Computed values

| formula | symmetry | functional | median energy of optical transitions [eV] |
|---|---|---|---|
| BiBa2SbO6 | Cm | TASK | 7.548 |
| 2H delafossite CuYO2 | - | r²SCAN | 6.785 |